Calculated properties

α-cristobalite SiO2 (101) with silanol number αOH = 4.9 nm⁻² (single silanols), C atom (in C8H17N2Ni; bonded to 3 H and C; 3.1 Å above the adsorbate-free surface's top heavy atom; one of 4 alike) of the adsorbed product of the step O-H* + Ni(iPr-amd)2 → O-Ni(iPr-amd)* + HiPr-amd (iPr-amd = N,N'-diisopropylacetamidinato), 0.61 nm⁻² coverage by r²SCAN+rVV10 (remark: the product may have lower forms) -> bond length C-H 1.09 Å, bond length C-C 1.52 Å
3C-SiC [F-43m], vanadium (V, which isn't a vacancy) on Si's site, 3C polytype, charge 0, spin 1/2, about D2d symmetry, nucleus: C with 4 Si at 1.89 Å, 3.61 Å from the atom with the most spin, mean of 8 alike by PBEsol on HSE06 geometries (remark: not a gapped ground state in this method) -> isotropic ¹³C hyperfine coupling a 1.93 MHz, axial ¹³C hyperfine coupling b (A∥ = a + 2b) 0.31 MHz, net spin on the atom (in its Voronoi cell) 0.001 electrons
HfZrO4 [Pc, #7], carbon substituting for oxygen next to strontium substituting for hafnium, polar orthorhombic phase, Hf and Zr in alternate (001) planes, charge +1, spin 1/2, on the O site with 2 Hf and 2 Zr at a mean 2.19 Å, about C1 symmetry, nucleus: Hf with 6 O at 2.04 to 2.18 Å and 1 C at 2.36 Å, 2.36 Å from the atom with the most spin by HSE (remark: this charge is never the stable one; the isotropic part lacks core polarization) -> isotropic ¹⁷⁷Hf hyperfine coupling a 3.87 MHz, axial ¹⁷⁷Hf hyperfine coupling b (A∥ = a + 2b) 4.05 MHz
SiH4_ads + I_ads → SiH3_ads + HI_ads on mixed Mo/Si-terminated tetragonal MoSi2(110) by r²SCAN+rVV10//rev-vdW-DF2 (remark: not checked against measurements) -> reaction energy (each species adsorbed separately) 1.35 eV
borophosphosilicate glass with three B and two P to 14 Si (modelled as Si28B6P4O75), reaction P-O + HCl → P-Cl + H-O of one molecule with one P-O bond, mean over 3 typical bonds by PBE0-D3(BJ) on r²SCAN+rVV10 geometries (remark: the same calculation in r2SCAN+rVV10 missed its lab check on reaction energies; the glass is a bond-switching model) -> reaction energy (from the free gas and the empty glass, negative if favourable) 0.61 eV
Ga-Lu co-doped wurtzite AlN with 12.5% Ga and 12.5% Lu on the cation sites, fully relaxed, single Al36Ga6Lu6N48 SQS by r²SCAN+rVV10 -> mean bond length of Lu 2.134 Å
amorphous In-Ga-O with In:Ga = 2:1, O atom (bonded to 2 In and 1 Ga at 1.85 to 2.14 Å), no defects, quench #5 by r²SCAN with semicore states (remark: such values missed their lab check; a learned potential made the glass) -> quadrupole coupling C_Q of ¹⁷O 5.45 MHz
reaction MoO2(acac)2* → MoO2(acac)* + acac* on Mo(110) precovered with 4.6 O per nm², 1.75 nm² cell, acac: acetylacetonate by rev-vdW-DF2 (remark: DFT didn't follow the whole path; further bonds break past the saddle) -> Mo-O distance in the transition state (breaking bond) 3.06 Å, magnitude of the transition state's imaginary frequency (rigid slab) 37 cm-1, net Bader charge on the adsorbate in the transition state -2.69 e, zero-point correction to the forward barrier -0.03 eV
rock-salt CaO with 2 Zn for Ca in 16 formula units, one quasi-random cell, stress-free by LDA (remark: not checked against measurements) -> energy relative to 0.875 rock-salt CaO + 0.125 wurtzite ZnO 80.9 meV per formula unit
the gas-phase reaction Ru(C2H5)Cp(CO)2 + Si(CH3)(OSiH3)3 → Ru(C2H5)(CH3)(CO)2 + Si(OSiH3)3(cyclo[CHCHCHCHCH]), second reactant: a molecular model of a methyl; surface modeled: a low-k organosilicate by transition-state theory with Eckart tunneling on PBE0-D3(BJ)//ωB97X-D3(BJ) (remark: not checked against measurements; another of the model's groups binds in the highest saddle, which may lie too low; part of the path wasn't followed, so the barrier may be higher) -> log10 of the rate constant in cm³ molecule⁻¹ s⁻¹ (100 °C, high-pressure limit) -53.9, log10 of the rate constant in cm³ molecule⁻¹ s⁻¹ (200 °C, high-pressure limit) -46.2, log10 of the rate constant in cm³ molecule⁻¹ s⁻¹ (300 °C, high-pressure limit) -41.1, log10 of the rate constant in cm³ molecule⁻¹ s⁻¹ (400 °C, high-pressure limit) -37.5
Cl-covered monoclinic HfO2(-111), 9.2 Cl atoms/nm², reaction Hf* + 4 Cl* + 2 H2O(g) → Hf vacancy + HfCl2(OH)2(g) + 2 HCl(g) at a top Hf atom (originally bonded to 4 O and 3 Cl), 1.31 nm² supercell by HSE06-D3(BJ)//r²SCAN+rVV10 (remark: r2SCAN+rVV10 missed its lab check on which materials etch; includes the strain of a crowded layer; may include a rearrangement of the surface) -> overall reaction energy per atom removed 2.50 eV
(10-10) face of AlN whose topmost Al atoms each carry one NH2 and whose topmost N atoms each carry one H, band of the N-H stretch of hydrogen-bonded NH2 bonded to Al (one mode per cell) at the reacting site after the step N-H* + HfCl4 → N-HfCl3* + HCl, 0.9 nm² surface cell by GGA-PBEsol (remark: not checked against measurements; the product may have lower forms) -> infrared intensity (per cell, field normal to the surface) 0.7 km/mol